First-principles data

## Al3Sc (space group Pm-3m), anti-site disordering, chemical long-range order 0.90 on a scale from 0 for random to 1 for ordered
PBEsol results
minimum interatomic distance r_min for Sc-Sc pairs: 2.91 Å
shortest Sc–Al distance: 2.81 Å
minimum interatomic distance r_min for Al-Al pairs: 2.76 Å